Simulation summary

Y4Ir3Au (P4/mmm) by HSE06 hybrid DFT => D(E) averaged from about 0.4 eV below to about 0.4 eV above EF 0.416 states/eV per atom, Hill shear modulus 45.08 GPa, VRH-averaged elastic modulus E 120.6 GPa, second-order elastic constant C11 158.1 GPa, second-order elastic constant C12 113.5 GPa, second-order elastic constant C13 91.73 GPa
Ba₃ScTa₂O₉ (P-3m1, no. 164), Ba_Ta (q = 0), periodic cell with 30 atoms by WC => D(E) averaged from about 0.4 eV below to about 0.4 eV above EF 0.252 states/eV per atom
Hf₃Zr₂C₃N₂ (Cm, no. 8), S_C (site 1 of 3), sublattice concentration 1/9 by r2SCAN+SOC => D(E) averaged from about 0.4 eV below to about 0.4 eV above EF 0.197 states/eV per atom
Hf₃Ge₂ (P4/mbm, no. 127), Be_Ge, sublattice concentration 1/12 by r2SCAN+SOC => D(E) averaged from about 0.4 eV below to about 0.4 eV above EF 0.638 states/eV per atom
Sr₃Pd₄Bi₂Sb₂ (P-3m1, no. 164), Sn_Sb, Sn doping level: 25% by r2SCAN+D3(BJ)-ATM => D(E) averaged from about 0.4 eV below to about 0.4 eV above EF 0.409 states/eV per atom
Ru₂CoCu₄Al (R3m, no. 160), Pd_Ru (next to 3 Al, 1 Co, 7 Cu and 3 Ru), sublattice concentration 1/8 by r2SCAN meta-GGA => D(E) averaged from about 0.4 eV below to about 0.4 eV above EF 0.500 states/eV per atom, spin polarization ratio near the Fermi energy -11.28 %, M_tot per cell 13.09 μ_B, maximum site-projected spin moment 2.114 μ_B
FePtPdNi (Amm2, no. 38), V_Ni (q = 0) (site 1 of 2), periodic cell with 32 atoms by BEEF-vdW => D(E) averaged from about 0.4 eV below to about 0.4 eV above EF 0.914 states/eV per atom, spin polarization ratio near the Fermi energy -55.86 %, M_tot per cell 35.55 μ_B, maximum site-projected spin moment 3.159 μ_B
NiTeO (P4/nmm) by r2SCAN meta-GGA => D(E) averaged from about 0.4 eV below to about 0.4 eV above EF 0.686 states/eV per atom
SnGeSi (P-3m1, no. 164), V_Ge (q = 0), periodic cell with 24 atoms by HSEsol => D(E) averaged from about 0.4 eV below to about 0.4 eV above EF 0.247 states/eV per atom
Rb₂KAs (P6₃/mmc, no. 194) by DFT (PBEsol) => D(E) averaged from about 0.4 eV below to about 0.4 eV above EF 0.776 states/eV per atom
Ga₇AlN₆As₂ (P3m1, no. 156) by HSE06 hybrid DFT => D(E) averaged from about 0.4 eV below to about 0.4 eV above EF 0.067 states/eV per atom
HfCu2Al (P63/mmc), neutral Cu vacancy, 32-atom cell by HSE12s => D(E) averaged from about 0.4 eV below to about 0.4 eV above EF 0.332 states/eV per atom